First-principles data

Sb₂Te₃, Te primary knock-on atom (PKA), tetradymite structure, recoil atom with 6 Sb bonds, 140-atom supercell at 0 K, r2SCAN+rVV10 equilibrium lattice, kicked along [0.09 0.91 -1 -0.23], 41° off the nearest bond, line of flight 0.9 Å from the Te atom 4.3 Å ahead, one trajectory, recoil energy 17.2 eV by r2SCAN molecular dynamics -> instantaneous KE of the primary recoil (t = 7.4 fs) 16.90 eV, instantaneous KE of the primary recoil (t = 11.87 fs) 16.39 eV, instantaneous KE of the primary recoil (t = 16.41 fs) 15.57 eV, instantaneous KE of the primary recoil (t = 23.5 fs) 13.65 eV, instantaneous KE of the primary recoil (t = 36.8 fs) 9.29 eV, instantaneous KE of the primary recoil (t = 53.2 fs) 6.00 eV